crystal & symmetry & system & theory & remark & substitution energy E$_{sub}$ [eV] \\
\hline
orthorhombic ordered Ba$_{0.5}$Ca$_{0.5}$Al$_{4}$ & Cmmm & substitutional K impurity at the Ba site (KBa), 1 out of 4 & WC & doubtful: it includes the strain energy of another functional's geometry & 1.51 \\
Ag & - & Pt substitutional (PtAg), 1 out of 27 & PET-OMAD-S (machine-learned potential) & - & -0.01 \\
triclinic Ge$_{2}$Sb$_{4}$SeTe$_{7}$ & P1 & substitutional Sn impurity at the Sb site (SnSb) (site 3 of 4), 1 out of 8 & SevenNet-l3i5 (machine-learned potential) & doubtful: it includes the strain energy of another functional's geometry & -0.24 \\
monoclinic ordered Hf$_{0.5}$Ti$_{0.5}$Cl$_{4}$ & P2 & substitutional Nb impurity at the Ti site (NbTi), 1 out of 4 & r2SCAN+rVV10 & doubtful: it includes the strain energy of another functional's geometry & 1.78 \\
trigonal In$_{2}$AlAs$_{2}$Sb & P3m1 & substitutional Si impurity at the Al site (SiAl), 1 out of 4 & PBE+D3 & doubtful: it includes the strain energy of another functional's geometry & 1.43 \\
rhombohedral HgZnSTe & R3m & substitutional Al impurity at the Hg site (AlHg), 1 out of 7 & MACE-MPA-0 (machine-learned potential) & - & -1.37 \\
trigonal Te & - & Bi substitutional (BiTe), 1 out of 27 & SevenNet-0 (machine-learned potential) & doubtful: it includes the strain energy of another functional's geometry & -0.35 \\
TlAlPAs & R3m & Ti substituting for Tl (next to 1 As and 3 P), 1 in 8 & DFT-LDA & doubtful: it includes the strain energy of another functional's geometry & -1.02 \\
triclinic Cu$_{2}$InAlO$_{4}$ & P$\bar{1}$ & substitutional Ge impurity at the Al site (GeAl), 1 out of 4 & WC & doubtful: it includes the strain energy of another functional's geometry & 4.66 \\
orthorhombic Pd$_{2}$Si & Pnma & substitutional Cd impurity at the Pd site (CdPd) (4-fold site), 1 out of 16 & SevenNet-l3i5 (machine-learned potential) & doubtful: it relaxed to a cell whose proportions differ from the given one's by over 8% & 2.04 \\
CdHg4Se4Te & Imm2 & Zn substituting for Hg (site 4 of 4), 1 in 12 & PET-OMat-S (machine-learned potential) & - & -0.92 \\
Zn$_{2}$SiO$_{4}$ phase II & - & substitutional Ga impurity at the Zn site (GaZn), 1 out of 8 & PBE+D3 & doubtful: it includes the strain energy of another functional's geometry & 1.03 \\
rhombohedral Al$_{4}$P$_{2}$AsSb & R3m & substitutional Si impurity at the Sb site (SiSb), 1 out of 4 & DFT-LDA & doubtful: it includes the strain energy of another functional's geometry & 0.52 \\
defect chalcopyrite CdIn$_{2}$Te$_{4}$ & - & substitutional Sb impurity at the Cd site (SbCd), 1 out of 5 & r2SCAN+D3(BJ)-ATM & doubtful & 2.76 \\
hexagonal NbWSe$_{2}$Te$_{2}$ & P$\bar{6}$m2 & substitutional Sb impurity at the W site (SbW), 1 out of 4 & optB88-vdW & doubtful: it includes the strain energy of another functional's geometry & 2.74 \\
monoclinic Cd$_{4}$Hg$_{2}$S$_{5}$Se & Cm & substitutional Cl impurity at the S site (ClS) (site 1 of 5), 1 out of 15 & optB88-vdW & doubtful: it includes the strain energy of another functional's geometry & -0.07 \\
InGa2PAs2 & Cm & Ge substituting for P, 1 in 5 & PET-MAD-S 1.6 (machine-learned potential) & - & 1.46 \\
rhombohedral Zr$_{3}$N$_{2}$ & R$\bar{3}$c & substitutional O impurity at the N site (ON), 1 out of 12 & SCAN & doubtful: it includes the strain energy of another functional's geometry & -1.98 \\
Mo & - & Ni substitutional (NiMo), 1 out of 32 & DFT-LDA & doubtful: it includes the strain energy of another functional's geometry & 0.80 \\
trigonal ordered CdCl$_{1.5}$Br$_{0.5}$ & P3m1 & substitutional O impurity at the Br site (OBr), 1 out of 4 & PBEsol+D3(BJ) & doubtful: it includes the strain energy of another functional's geometry & 2.23 \\
tetragonal Ba$_{2}$IrO$_{4}$ & I4/mmm & substitutional P impurity at the O site (PO) (next to 1 Ir), 1 out of 20 & r2SCAN meta-GGA & - & 4.92 \\
B2 PdMn & Pm$\bar{3}$m & substitutional Pt impurity at the Mn site (PtMn), 1 out of 16 & GGA-PBE & - & -0.12 \\
trigonal In$_{4}$PAs$_{2}$Sb & P3m1 & substitutional Se impurity at the P site (SeP), 1 out of 4 & r2SCAN meta-GGA & doubtful & -0.10 \\
monoclinic TaTiAl$_{8}$ & P2/m & substitutional Pb impurity at the Al site (PbAl) (site 1 of 4), 1 out of 32 & PET-MAD-S 1.6 (machine-learned potential) & - & 1.60 \\
rhombohedral ScAlCO & R$\bar{3}$m & substitutional As impurity at the C site (AsC), 1 out of 8 & DFT-LDA & doubtful: it includes the strain energy of another functional's geometry & 0.90 \\
rhombohedral ordered Mg$_{0.8}$Zn$_{0.2}$O & R$\bar{3}$m & substitutional Cl impurity at the O site (ClO) (site 3 of 3), 1 out of 20 & PBE+D3 & doubtful: it includes the strain energy of another functional's geometry & 5.54 \\
rhombohedral InGaAsSb & R3m & substitutional Ge impurity at the Ga site (GeGa), 1 out of 7 & PET-MAD-S 1.6 (machine-learned potential) & - & 1.11 \\
θ-Al$_{2}$O$_{3}$ & - & substitutional Ga impurity at the Al site (GaAl) (6-fold site), 1 out of 12 & r2SCAN meta-GGA & doubtful: it includes the strain energy of another functional's geometry & 3.03 \\
orthorhombic ScTaO$_{4}$ & Pnc2 & substitutional Zr impurity at the Sc site (ZrSc), 1 out of 4 & GGA-PBE & doubtful: it includes the strain energy of another functional's geometry & 1.53 \\
α-cristobalite SiO2 & P41212 & Sb substituting for Si, 1 in 8 & GGA-PBEsol & doubtful & 6.15 \\
trigonal GeSi$_{2}$C$_{2}$Sn & P3m1 & substitutional N impurity at the C site (NC) (next to 3 Si and 1 Sn), 1 out of 8 & r2SCAN meta-GGA & doubtful & -0.63 \\
cubic LaB$_{6}$ & Pm$\bar{3}$m & substitutional Sr impurity at the La site (SrLa), 1 out of 4 & PET-MAD-S 1.6 (machine-learned potential) & - & 0.22 \\